BaMoO4 (112) on a Si (100) substrate, lattice match 3 by r2SCAN+rVV10 with HSE06 band edges -> valence band discontinuity ΔEv (positive if higher in BaMoO4) -4.64 eV, conduction band discontinuity ΔEc (positive if higher in BaMoO4) -0.232 eV
TaN on Ga2AsP(110) by r2SCAN with HSE06 band edges (remark: this method failed a lab check: a barrier's change between two contacts on one III–V crystal; this method failed a lab check: a barrier's change between two nitrides or other such compounds on Si or Ge) -> electron barrier height 1.20 eV, hole barrier height 0.612 eV
Al (110) grown on CuInS2 (110) by r2SCAN+rVV10 -> smallest cross-interface atomic separation 2.26 Å, interface dipole -1.01 eV
Pm-3m LaPd3(111) on P63/mmc InGaO3(0001) by r2SCAN+rVV10 with HSE06 band edges (remark: this method failed a lab check: a barrier's change between two metals on one substrate) -> electron barrier height -0.0529 eV, hole barrier height 3.35 eV
WC (10-10) grown on NaO (10-10) by r2SCAN+rVV10 -> smallest cross-interface atomic separation 1.39 Å, interface dipole 2.49 eV
rock-salt NbN (100) grown on SiS2 (010) by r2SCAN+rVV10 (remark: this method failed a lab check: work of separation) -> interface separation energy 0.436 J/m^2
triclinic HfZrO4 (001) [baddeleyite (001)] grown on MgTiO3 (01-12) by r2SCAN+rVV10 -> interface separation energy 2.61 J/m^2, smallest cross-interface atomic separation 1.89 Å, interface dipole 0.228 eV
Ag5SbS4 (010) on a BaAgP (0001) substrate, lattice match 2 by r2SCAN+rVV10 with HSE06 band edges -> valence band discontinuity ΔEv (positive if higher in Ag5SbS4) -1.61 eV, conduction band discontinuity ΔEc (positive if higher in Ag5SbS4) -0.869 eV